DFT results

| Formula | System | Method | Remark | Result |
|---|---|---|---|---|
| Si(100)-(2×1), with one H on each dimer atom, then modified (H replaced by Br: 3.4 per nm²) | recoil ejection of Br from the surface, kick along the outward normal to the Br atom, which has 1 Br-Si bond to the surface and is outermost, 1.18 nm² cell at 0 K | r²SCAN molecular dynamics | not checked against measurements | estimated asymptotic outward kinetic energy of Br for an initial recoil energy of 5.018 eV 0.17 eV; estimated asymptotic outward kinetic energy of Br for an initial recoil energy of 5.409 eV 0.70 eV |
| initially clean Cu(111) with 6.1 Br atoms added per nm² | recoil ejection of Br from the surface, momentum imparted along the outward normal to the topmost atom, Br, held to the surface by 3 Br-Cu bonds, 0.66 nm² surface cell at 0 K | r²SCAN molecular dynamics | not checked against measurements | estimated asymptotic outward kinetic energy of Br for an initial recoil energy of 3.639 eV 0.19 eV; estimated asymptotic outward kinetic energy of Br for an initial recoil energy of 4.844 eV 1.42 eV |